crystal, symmetry, functional, mean atomic volume [A^3/atom]
Zn2TeSe, Cm, Stillinger-Weber (force field), 33.2